Calculated properties

The reaction C6H11O* + H2O → C6H12O + OH* at a full inhibitor layer of 3-hexyne (bound by hexyne + H* → C6H11*; 2.7 per nm²) on amorphous MoO3 with 4.1 OH per nm² (a model of molybdenum's native oxide) (1.46 nm² cell) was studied in r2SCAN+rVV10 (remark: one patch of a glass that a learned potential made; the reference surface relaxed to a lower form), where its O–Mo bond length of the newly formed bond in the product equals 1.85 angstrom.